Calculated properties

At the r²SCAN level, a substitutional sulfur impurity at the oxygen site (S_O) (site 4 of 4) in MgTi2O4 in R3m, no. 160 (1-in-16 replacement) shows a substitution energy of 4.1 eV. According to HSE06, a substitutional arsenic impurity at the germanium site (As_Ge) (site 4 of 9) in SnGe9Si2 in Cm, no. 8 (1-in-27 replacement) (remark: doubtful: it includes the strain energy of another functional's geometry) has a substitution energy of 0.7 eV. According to r²SCAN, I substituting for S (site 1 of 3) in Pb5CdS3Se3 in Pmm2 (1 in 6) has a substitution energy of 0.9 eV. According to r²SCAN, a substitutional nickel impurity at the iron site (Ni_Fe) in FeGe2 in I4/mcm, no. 140 (1-in-8 replacement) has a substitution energy of -0.1 eV.